Simulation summary

formula  symmetry  case  theory  remark  formation energy per atom [eV per atom]  experimental value
GeS2-II  -  -  PBE+D3(BJ)  -  -0.4  GeS2 (phase not stated): formation enthalpy -125.4 kJ/mol (298 K)
monoclinic In2SeS  Cm  -  MACE-MPA-0+D3(BJ) (machine-learned potential)  -  -0.6  -
hexagonal tin magnesium telluride (SnMgTe2)  P-6m2  -  MACE-MPA-0 (machine-learned potential)  doubtful: it includes the strain energy of another functional's geometry  -0.4  -
hexagonal cobalt copper antimonide (Co3Cu7Sb3)  P6_3  -  DFT (PBE)  -  0.1  -
tetragonal magnesium oxide (MgO2)  I4_1/amd  -  revTPSS  doubtful: it includes the strain energy of another functional's geometry  -0.8  MgO2 (Pa-3): formation enthalpy -148.9 kcal/mol, or -2.152 eV/atom (298 K)
trigonal WSiC2  P3m1  -  DFT (LDA)  -  0.3  -
monoclinic ruthenium iron telluride (RuFeTe4)  P2/m  -  MACE-MPA-0 (machine-learned potential)  -  -0.3  -
monoclinic Si7C6Ge  Cm  -  DFT (r2SCAN)  -  0.5  -
tetragonal zirconium titanium sulfide (ZrTiS4)  P-4m2  -  DFT (LDA)  -  -1.4  -
hexagonal zinc scandium lead oxide (ZnSc2PbO6)  P-6m2  -  DFT (LDA)  doubtful: it includes the strain energy of another functional's geometry  -2.4  -
tetragonal intermetallic NbAl3  I4/mmm  -  revTPSS  -  -0.4  -
beta′-AgZn  Pm-3m  -  DFT (PBE)  doubtful: it includes the strain energy of another functional's geometry  0.0  formation enthalpy -6.27 kJ/mol (β-brass (B2), 298 K)
tetragonal zirconium titanium selenide (ZrTiSe4)  P-4m2  -  DFT (LDA)  -  -1.0  -
trigonal Cd4ZnHgSe2Te4  P3m1  -  DFT (PBE)  doubtful: it includes the strain energy of another functional's geometry  -0.4  -
trigonal vanadium manganese aluminum carbide (VMnAlC)  P3m1  P3m1 ordered phase, 33% dissimilar pairs  DFT (PBEsol)  doubtful: it includes the strain energy of another functional's geometry  -0.4  -
monoclinic BiPTa2O4Te4  Cm  -  LAK  doubtful: it includes the strain energy of another functional's geometry  -1.2  -
rhombohedral silver tin tungsten sulfide (Ag2SnWS6)  R3  -  PW91  doubtful: it includes the strain energy of another functional's geometry  -0.2  -
monoclinic Zn2SSe  Cm  -  DFT (PBEsol)  -  -0.7  -
rhombohedral intermetallic PtIrCu2  R3m  -  SevenNet-l3i5 (machine-learned potential)  -  0.0  -
rhombohedral Ga5P2As2Sb  R3m  -  MACE-MPA-0+D3(BJ) (machine-learned potential)  -  -0.3  -
monoclinic intermetallic IrCo2Pt  C2/m  -  DFT (PBEsol)  -  0.0  -
Sr2TiGeO6  Fm-3m  -  SevenNet-l3i5 (machine-learned potential)  -  -2.7  -
hexagonal intermetallic Co4InGa  P-6m2  -  DFT (LDA)  -  0.1  -
monoclinic Bi2Sb2SeTe5  Cm  -  PET-MAD-S 1.6+D3(BJ) (machine-learned potential)  -  -0.2  -